Calculated properties

| Crystal | Case | Functional | Atoms-in-molecules (AIM) charge of the reacting Ti atom at the transition state [e] | Atoms-in-molecules (AIM) charge of the reacting N atom at the transition state [e] | Atoms-in-molecules (AIM) charge of the reacting C atom at the transition state [e] | Atoms-in-molecules (AIM) charge of the reacting H atom at the transition state [e] |
|---|---|---|---|---|---|---|
| TiN (100), bare | reaction InMe3 → C3H8In* + H* (by C-H scission, with the H going to the surface's N; InMe3 = trimethylindium), supercell area of 1.16 nm² | r2SCAN+rVV10 | 1.89 | -1.74 | -0.80 | 0.36 |